Simulation summary

Within DFT (r2SCAN), Y substituting for Ni at the NiSi(101)/Si(111) interface (sheet concentration of 0.97×10¹⁴ atoms/cm²) (remark: another sort of site lies lower; an idealized interface; this method failed its lab check) is found to have a ΔE_seg (NiSi bulk → interface) of -3.35 eV and a change in the conduction-band Schottky barrier with dopant segregation (doped − undoped) of -0.05 eV. Au(001)/InP(001) interface with C on the P site (sheet concentration of 1.43×10¹⁴ atoms/cm²) was studied in hybrid DFT (HSE06) (remark: the reference site may not be converged; a lone dopant may differ; an idealized interface; the same calculation in r2SCAN failed its lab check on Si and Ge), where its ΔE_seg (InP bulk → interface) equals -0.75 eV. interstitial chlorine at the interface of Si₀.₅Ge₀.₅ grown on (111)-oriented silicon (sheet concentration of 1.95×10¹⁴ atoms/cm²) was studied in DFT (r2SCAN) (remark: the alloy is an ordered stand-in), where its impurity energy at the interface relative to the Si interior equals -0.23 eV, its ΔE_seg (Si₀.₅Ge₀.₅ bulk → interface) equals 0.03 eV and its partitioning energy (bulk Si₀.₅Ge₀.₅ minus bulk Si) equals -0.26 eV. Within DFT (r2SCAN), (010)-oriented ScSi contact on (001)-oriented silicon, with arsenic substituted for silicon at the interface (sheet concentration of 0.42×10¹⁴ atoms/cm²) (remark: an idealized interface; this method failed its lab check) is found to have an impurity energy at the interface relative to the Si interior of -1.08 eV and a ΔE_seg (ScSi bulk → interface) of 0.08 eV. type-A CoSi₂(111)/Si(111) interface with Ge substituted for Si (sheet concentration of 1.95×10¹⁴ atoms/cm²) was studied in hybrid DFT (HSE06) (remark: the contact is strongly strained; an idealized interface; the same calculation in r2SCAN failed its lab check), where its impurity energy at the interface relative to the Si interior equals 0.00 eV, its ΔE_seg (CoSi₂ bulk → interface) equals -0.57 eV and its partitioning energy (bulk CoSi₂ minus bulk Si) equals 0.57 eV. (001)-oriented TiSi contact on (111)-oriented silicon, with selenium substituted for silicon at the interface (sheet concentration of 0.49×10¹⁴ atoms/cm²) was studied in DFT (r2SCAN) (remark: the contact is strongly strained; an idealized interface; this method failed its lab check), where its impurity energy at the interface relative to the Si interior equals -2.08 eV and its ΔE_seg (TiSi bulk → interface) equals -1.09 eV. Within DFT (r2SCAN), Na as an interstitial at the interface of Ge on Si(111) (1.95×10¹⁴ per cm²) is found to have an impurity energy at the interface relative to the Si interior of -0.22 eV, an impurity energy at the interface relative to the Ge interior of -0.06 eV and an E(impurity in Ge) − E(impurity in Si) of -0.16 eV. Within DFT (r2SCAN), Cd in place of Al or Ga at the interface of Al0.25Ga0.75As on GaAs(001) (0.78×10¹⁴ per cm²) is found to have a ΔE_seg (GaAs bulk → interface) of 0.02 eV and a ΔE_seg (Al₀.₂₅Ga₀.₇₅As bulk → interface) of -0.02 eV. Cl interstitial at the NiSi/Si interface with NiSi(001) ∥ Si(001) (sheet concentration of 0.56×10¹⁴ atoms/cm²) was studied in DFT (r2SCAN) (remark: another sort of site lies lower; the contact is strongly strained; an idealized interface; this method failed its lab check), where its impurity energy at the interface relative to the Si interior equals -2.72 eV and its ΔE_seg (NiSi bulk → interface) equals -4.87 eV. Within hybrid DFT (HSE06), type-A NiSi₂(111)/Si(111) interface with S substituted for Si (sheet concentration of 1.95×10¹⁴ atoms/cm²) (remark: a lone dopant may differ; an idealized interface; the same calculation in r2SCAN failed its lab check) is found to have a ΔE_seg (NiSi₂ bulk → interface) of -1.21 eV and a change in the conduction-band Schottky barrier with dopant segregation (doped − undoped) of -0.35 eV. Zr substituting for Mo at the MoSi₂(001)/Si(110) interface (sheet concentration of 1.59×10¹⁴ atoms/cm²) was studied in DFT (r2SCAN) (remark: the contact is strongly strained; an idealized interface; this method failed its lab check), where its ΔE_seg (MoSi₂ bulk → interface) equals -1.64 eV. Within hybrid DFT (HSE06), platinum substitution for nickel at the type B interface between NiSi₂(111) and Si(111) (sheet concentration of 1.95×10¹⁴ atoms/cm²) (remark: an idealized interface; the same calculation in r2SCAN failed its lab check) is found to have a ΔE_seg (NiSi₂ bulk → interface) of -0.12 eV and a change in the conduction-band Schottky barrier with dopant segregation (doped − undoped) of -0.01 eV. (010)-oriented NiSi contact on (001)-oriented silicon, with antimony substituted for silicon at the interface (sheet concentration of 1.69×10¹⁴ atoms/cm²) was studied in hybrid DFT (HSE06) (remark: the reference site may not be converged; an idealized interface; the same calculation in r2SCAN failed its lab check), where its impurity energy at the interface relative to the Si interior equals -0.86 eV, its ΔE_seg (NiSi bulk → interface) equals -1.04 eV and its partitioning energy (bulk NiSi minus bulk Si) equals 0.18 eV. NiSi(001)/Si(001) interface with S substituted for Si (sheet concentration of 1.12×10¹⁴ atoms/cm²) was studied in hybrid DFT (HSE06) (remark: a nearly equal site gives another shift; the contact is strongly strained; the reference site may not be converged; an idealized interface; the same calculation in r2SCAN failed its lab check), where its impurity energy at the interface relative to the Si interior equals -2.32 eV, its ΔE_seg (NiSi bulk → interface) equals -1.82 eV and its partitioning energy (bulk NiSi minus bulk Si) equals -0.50 eV. S in place of P at the interface of TiN(001) on InP(001) (1.43×10¹⁴ per cm²) was studied in hybrid DFT (HSE06) (remark: the reference site may not be converged; an idealized interface; the same calculation in r2SCAN failed its lab check on Si and Ge), where its ΔE_seg (InP bulk → interface) equals -1.44 eV. Within DFT (r2SCAN), P in place of Si at the interface of NiSi(100) on Si(111) (1.3×10¹⁴ per cm²) (remark: the contact is strongly strained; the reference site may not be converged; an idealized interface; this method failed its lab check) is found to have an impurity energy at the interface relative to the Si interior of -0.70 eV, a ΔE_seg (NiSi bulk → interface) of -0.50 eV and a partitioning energy (bulk NiSi minus bulk Si) of -0.20 eV. Be substituting for Ge or Si at the Si₀.₅Ge₀.₅/Si(001) heterointerface (sheet concentration of 1.69×10¹⁴ atoms/cm²) was studied in hybrid DFT (HSE06) (remark: the alloy is an ordered stand-in), where its impurity energy at the interface relative to the Si interior equals -0.57 eV, its ΔE_seg (Si₀.₅Ge₀.₅ bulk → interface) equals 0.12 eV and its partitioning energy (bulk Si₀.₅Ge₀.₅ minus bulk Si) equals -0.69 eV. substitutional Ga on Ge or Si sites at the Ge/Si(110) interface (sheet concentration of 1.59×10¹⁴ atoms/cm²) was studied in hybrid DFT (HSE06), where its impurity energy at the interface relative to the Si interior equals -0.52 eV, its impurity energy at the interface relative to the Ge interior equals 0.07 eV and its E(impurity in Ge) − E(impurity in Si) equals -0.59 eV. (001)-oriented TiSi contact on (111)-oriented silicon, with gallium substituted for silicon at the interface (sheet concentration of 1.95×10¹⁴ atoms/cm²) was studied in DFT (r2SCAN) (remark: the contact is strongly strained; an idealized interface; this method failed its lab check), where its impurity energy at the interface relative to the Si interior equals -0.86 eV, its ΔE_seg (TiSi bulk → interface) equals -0.52 eV and its partitioning energy (bulk TiSi minus bulk Si) equals -0.34 eV. (10-10)-oriented TaSi₂ contact on (001)-oriented silicon, with arsenic substituted for silicon at the interface (sheet concentration of 1.12×10¹⁴ atoms/cm²) was studied in DFT (r2SCAN) (remark: the contact is strongly strained; the reference site may not be converged; an idealized interface; this method failed its lab check), where its impurity energy at the interface relative to the Si interior equals -0.79 eV, its ΔE_seg (TaSi₂ bulk → interface) equals -1.01 eV and its partitioning energy (bulk TaSi₂ minus bulk Si) equals 0.22 eV. Zr in place of Ni at the interface of NiGe(010) on Ge(001) (1.55×10¹⁴ per cm²) was studied in hybrid DFT (HSE06) (remark: another sort of site lies lower; a lone dopant may differ; an idealized interface; the same calculation in r2SCAN failed its lab check), where its ΔE_seg (NiGe bulk → interface) equals -1.49 eV. Within DFT (r2SCAN), Cu_i at the AlN/GaN(0001) heterointerface (sheet concentration of 2.85×10¹⁴ atoms/cm²) is found to have a ΔE_seg (GaN bulk → interface) of 0.24 eV, a ΔE_seg (AlN bulk → interface) of -0.58 eV and a solute energy within AlN referenced to that within GaN of 0.81 eV. Within DFT (r2SCAN), substitutional N on the Ge site at the GeO₂/Ge(001) interface (sheet concentration of 1.55×10¹⁴ atoms/cm²) (remark: another sort of site lies lower; an idealized interface; this method failed its lab check) is found to have an impurity energy at the interface relative to the Ge interior of -0.86 eV and a ΔV_dopant (electron energy, GeO₂ − Ge) of -0.02 eV. Pb substituting for Ge or Si at the Si₀.₅Ge₀.₅/Si(110) heterointerface (sheet concentration of 0.6×10¹⁴ atoms/cm²) was studied in DFT (r2SCAN) (remark: the alloy is an ordered stand-in), where its impurity energy at the interface relative to the Si interior equals -0.01 eV, its ΔE_seg (Si₀.₅Ge₀.₅ bulk → interface) equals -0.02 eV and its band offset shift (Si₀.₅Ge₀.₅ − Si) equals 0.00 eV.